DFT results

Calculations on Sc2ZnO4 (space group Fd-3m) with MACE-MPA-0 (machine-learned potential) yield a volume of 12.2 Å³/atom.